First-principles data

Formula; Case; Functional; Remark; Zinc-67 quadrupolar coupling C_Q [MHz]; EFG asymmetry parameter η
low-density amorphous structure of InGaZnO4 at 5.24 grams per cubic centimetre; "Zn atom (bonded to 4 O; to 5 O without the defect; 2.65 Å from the defect) at an O vacancy holding one H (charge +1; as H on metal; the missing O was bonded to 2 Ga and 1 Zn; nearest metals Ga at 1.9 Å, Zn at 2.7 Å, Ga at 3.1 Å, Zn at 3.2 Å and Ga at 3.3 Å)"; DFT (r2SCAN); "such values missed their lab check; a learned potential made the glass"; 15.6; 0.88